Computed values

PBEsol on HSE06 geometries predicts that Ga on C's site in C [Fd-3m] (charge 0, spin 1/2, about C3v symmetry, nucleus: C with 3 C at 1.50 to 1.52 Å and 1 Ga at 1.78 Å, 2.92 Å from the atom with the most spin, mean of 3 alike) has an isotropic ¹³C hyperfine coupling a of 0.31 MHz, an axial ¹³C hyperfine coupling b (A∥ = a + 2b) of 4.07 MHz and a net spin on the atom (in its Voronoi cell) of 0.030 electrons.
r2SCAN on HSE06 geometries predicts that Be on Si's site next to vanadium (V, which isn't a vacancy) on Si's site in 4H-SiC [P63mc] (4H polytype, charge -2, spin 1/2, on the hexagonal site of Si and the quasi-cubic site of Si, about Cs symmetry, nucleus: C with 2 Si at 1.83 Å, 1 V at 1.85 Å and 1 Be at 1.96 Å, 1.85 Å from the atom with the most spin) (remark: in a test radical the isotropic part was over 25% off the all-electron value) has an isotropic ¹³C hyperfine coupling a of -25.6 MHz and an axial ¹³C hyperfine coupling b (A∥ = a + 2b) of -3.71 MHz.
r2SCAN on HSE06 geometries gives the C_O-Ca_Hf associate in baddeleyite-type hafnium dioxide (charge 0, spin 1, on the O site with 3 Hf at a mean 2.08 Å, about C1 symmetry, nucleus: C with 1 O at 1.33 Å, 3 Hf at 2.34 to 2.75 Å and 1 Ca at 2.42 Å, part of the defect and with the most spin) (remark: in a test radical the isotropic part was over 25% off the all-electron value) an isotropic ¹³C hyperfine coupling a of 113 MHz and an axial ¹³C hyperfine coupling b (A∥ = a + 2b) of -33.1 MHz.
DD-PBE0 on HSE06 geometries predicts that the C_O-F_O associate in α-aluminium oxide [R-3c, no. 167] (charge 0, spin 1/2, about C1 symmetry, nucleus: C with 4 Al at 1.90 to 1.97 Å, part of the defect and with the most spin) has an isotropic ¹³C hyperfine coupling a of 33.8 MHz, an axial ¹³C hyperfine coupling b (A∥ = a + 2b) of 65.1 MHz and a net spin on the atom (in its Voronoi cell) of 0.737 electrons.